Computed values

DFT-LDA run on GeSn2S3Se3 [Cm, #8], nanosheet, layer number N = 1 (remark: doubtful) finished: electron affinity = 5.62 eV
DFT-LDA run on TiSn2S3Se3 [P3m1, #156] finished: calculated gap between filled and empty levels = 0.076 eV
SevenNet-l3i5 (machine-learned potential) run on ordered Sn0.1Si0.4Ge0.5 [Cm, #8], neutral point defect V_Ge (site 3 of 5), 30 atoms per supercell, pure elements as reference finished: formation energy = 1.49 eV
PET-OMAD-S (machine-learned potential) run on ordered Hf0.5Zr0.5N [Pmmn, #59] (remark: without LO-TO splitting) finished: highest zone-center phonon frequency = 639 cm⁻¹
DFT (PBEsol) run on NbP [I41md, #109], (110) surface plane, t_film = 3.5 Å finished: mean distance to the nearest neighbour = 2.443 Å, distance between the film's outermost nuclei = 2.768 Å, shortest distance between two atoms = 2.422 Å
DFT (PBE) run on C15 Mg2Pr finished: lattice constant a = 8.733 Å [observed: a = 8.696 Å]
DFT (PBE) run on Co2CSe [Pmn21, #31], (100) surface plane, t_film = 8.3 Å finished: mean distance to the nearest neighbour = 1.940 Å, distance between the film's outermost nuclei = 8.273 Å, shortest distance between two atoms = 1.767 Å
HSE06@PBE run on alpha-NaFeO2-type SrHfN2 [R-3m, #166], (11-20) surface plane, t_film = 8.2 Å finished: calculated smallest direct gap = 1.480 eV
DFT (PBE) run on 4H-Ge, point defect Ga_Ge (site 2 of 2), 3.12% Ga doping finished: lattice constant a = 4.069 Å, lattice constant c = 13.38 Å, mean distance from the doped site to its 4 nearest neighbours = 2.478 Å, change in volume per atom = 0.056 %
PET-OMAD-S (machine-learned potential) run on SrN2 [I4/mmm] finished: volume = 14.7 Å³ per atom
DFT-LDA run on CuPt-ordered In0.5Ga0.5Sb [R3m, #160], (11-20) surface plane, t_film = 8.9 Å finished: ionization potential = 4.72 eV
DFT (PBEsol) run on SrPbHf2O6 [I-42m, #121] finished: lattice constant a = 5.723 Å, lattice constant c = 8.269 Å, density = 9.168 g/cm³, mean distance to the nearest neighbour = 2.177 Å, shortest distance between two atoms = 2.067 Å
r2SCAN meta-GGA run on Na2AuAs [Cmcm, #63] (remark: doubtful: it includes the strain energy of another functional's geometry) finished: formation energy = -0.58 eV per atom
PET-OMat-S (machine-learned potential) run on orthorhombic TiNiSi, (001) surface plane, t_film = 10.4 Å finished: surface energy = 2.39 J/m²
PBE+D3(BJ) run on InPS4 [I-4, #82], point defect Cd_In, 1/5 substitution (remark: doubtful) finished: net spin moment of the cell = 0.000 μB, largest spin moment on one atom = 0.000 μB
MACE-MPA-0 (machine-learned potential) run on Zn2CdSSe2 [P1, #1] finished: formation energy = -0.70 eV per atom
HSE06@PBE run on akimotoite (MgSiO3) [R-3, #148] finished: calculated smallest direct gap = 8.468 eV [observed: MgSiO3 (enstatite, Pbca): band gap = 8.8 eV (300 K, normal-incidence specular reflectance)]
HSE06@PBE run on ordered SnSi1.5Ge0.5N4 [Pm, #6] finished: calculated widest gap near the Fermi level = 3.408 eV, calculated gap between filled and empty levels = 3.408 eV
DFT-LDA run on ordered MgI0.75Br1.25, nanosheet finished: calculated band gap = 3.81 eV
DFT (PBEsol) run on FePt2Co [P4/mmm, #123] finished: lattice constant a = 3.776 Å, lattice constant c = 3.702 Å
r2SCAN meta-GGA run on galena (PbS) [Fm-3m] finished: bulk modulus = 57 GPa [observed: bulk modulus = 52.8 GPa]
DFT (PBE) run on tetragonal perovskite CsAgF3, point defect O_F (5-fold site), 8.33% O doping finished: lattice constant a = 6.363 Å, lattice constant c = 9.397 Å, mean distance from the doped site to its nearest neighbour = 2.036 Å, change in volume per atom = 0.703 %
DFT (PBEsol) run on CoFe [Pm-3m, #221], (110) surface plane, t_film = 8.0 Å finished: work function = 4.98 eV
optB88-vdW run on TiPtSi [F-43m, #216], (110) surface plane, t_film = 6.3 Å finished: work function = 4.00 eV